r2SCAN gives monoclinic BaCaAmSbO6 (space group C2/c) a saturation magnetization of 0.47 T.